* W₂TeMoO₁₂ (space group Pmmm): MACE-MPA-0 (machine-learned potential) (remark: doubtful: the cell and its end members may not have kept one structure) energy of mixing ΔE_mix (reference states: W₃MoO₁₂ and Te₃MoO₁₂, both in space group P4/mmm) -21.92 meV per atom